## Si2HCl5 in P21/c
PET-OMAD-S+D3(BJ) (machine-learned potential) results
remark: without LO-TO splitting
highest Γ-point phonon frequency: 2191 cm-1

## Mg-Lu-Al compound Mg3Lu4Al in P4/mmm, #123
SevenNet-0 (machine-learned potential) results
remark: without LO-TO splitting
highest Γ-point phonon frequency: 185 cm-1